With PBEsol on HSE06 geometries, we obtain for sulfur substituting for nitrogen neighboring titanium substituting for aluminum in wurtzite aluminium nitride (charge 0, spin 1, about C3v symmetry, nucleus: Al with 4 N at 1.84 to 1.91 Å, 3.19 Å from the atom with the most spin, mean of 6 alike) (remark: the isotropic part lacks core polarization) an isotropic ²⁷Al hyperfine coupling a of 3.28 MHz and an axial ²⁷Al hyperfine coupling b (A∥ = a + 2b) of 0.46 MHz.